Computed values

[r2SCAN+rVV10//rev-vdW-DF2] Ru(cyclo[CCHCHCHCH]) adsorbed on Ru(0001) precovered with 3.9 N per nm², 1.02 nm² of surface per periodic cell (remark: the same calculation in rev-vdW-DF2 missed its lab check on clean surfaces; the layer rearranges into a higher form than its reference, and a lower one may exist; the search may have missed a lower arrangement of the layer; it binds differently on the clean surface): weakening of adsorption relative to the clean surface (positive if weaker) = 0.85 eV